Compound & Case & Method & Remark & Result \\
\hline
isolated slab with 6 metal-atom layers built from bulk antipolar Pbca HfO2 in the (100) orientation & indexed on a 10.0 × 5.2 × 5.0 Å cell, with 1 NH3 taken up on each face per 26 Å² cell & one-shot HSE06 on r²SCAN+rVV10 orbitals and geometries & not checked against measurements; sensitive to the arrangement of H; the k-mesh can miss a band edge & E_vac − E_CBM(bulk) averaged over both faces 0.41 eV \\
a free-standing (112) film of 6 cation layers cut from anatase (I41/amd) TiO2 & in-plane lattice relaxed, with areas as cut, bare & one-shot HSE06 on r²SCAN+rVV10 orbitals and geometries & not checked against measurements; one-shot gaps come out too wide in this compound; the k-mesh can miss a band edge & E_vac − E_CBM(bulk) averaged over both faces 4.83 eV \\
a free-standing (-111) film of 5 cation layers cut from monoclinic (P21/c) Hf0.5Zr0.5O2 & Hf and Zr in alternate planes, 1×2 cell, bare & r²SCAN+rVV10 & not checked against measurements; the k-mesh can miss a band edge & E_vac − E_CBM(bulk) averaged over both faces 2.95 eV \\
a free-standing (011) film of 8 cation layers cut from polar orthorhombic (Pca21) ZrO2 & polar axis c, with 1 HCl taken up on each face per 38 Å² cell & r²SCAN+rVV10 & not checked against measurements; it may have no barrier to the lower form; sensitive to the arrangement of H; only metastable; the k-mesh can miss a band edge & bulk-referenced electron affinity (positive polarization face) 2.97 eV; electron affinity of the P− face measured from the bulk EC 4.80 eV \\